Simulation summary

| Crystal | Symmetry | Case | Functional | Remark | Result |
|---|---|---|---|---|---|
| sudovikovite (platinum diselenide) | - | point defect P_Se, dopant: P, 5.56% | r2SCAN meta-GGA | doubtful: the average over energy may be far from the value at the Fermi level itself, and can even change the other way | mean density of states in a window of roughly ±0.4 eV centred on EF 0.198 states/eV per atom |
| orthorhombic Pd2GeSi (100) surface | Pmn21, no. 31 | slab thickness = 6.9 Å | GGA-PBE | doubtful: it includes the strain energy of another functional's geometry | surface energy per unit area 1.2 J m-2 |
| orthorhombic IrGe (iridium germanide) | Pnma, no. 62 | (010)-oriented surface, slab thickness = 7.1 Å | r2SCAN+SOC | - | mean density of states in a window of roughly ±0.2 eV centred on EF 0.504 states/eV per atom |
| LaYO3 | P3m1 | (11-20) surface, 7.6 Å film | rev-vdW-DF2 | - | E_vac − E_VBM 4.3 eV |
| monoclinic Ga2Al3As5 (gallium aluminum arsenide) | Cm, no. 8 | point defect As_Ga^{×} (site 2 of 2), supercell size: 30 atoms | r2SCAN meta-GGA | - | average outward displacement of the defect's nearest neighbors 0.139 Å; largest displacement of a host atom 0.197 Å |
| monoclinic HfMoO5 (hafnium molybdenum oxide) | Cm, no. 8 | (010)-oriented surface, slab thickness = 7.7 Å | HSE06@PBE | doubtful: the cells may differ in a second way, such as a distortion that only some of them made, so their differences needn't come from the stated change | calculated VBM–CBM gap 3.8 eV |
| Ga2InP3 | P3m1 | Ti substituting for Ga (site 1 of 2), 1 in 8 | B3LYP | - | calculated highest occupied to lowest unoccupied eigenvalue gap 0.000 eV |
| orthorhombic HfTiSi4 (hafnium titanium silicide) | F222, no. 22 | (110)-oriented surface, slab thickness = 4.2 Å | GGA-PBE | doubtful: it includes the strain energy of another functional's geometry | surface energy per unit area 1.9 J m-2 |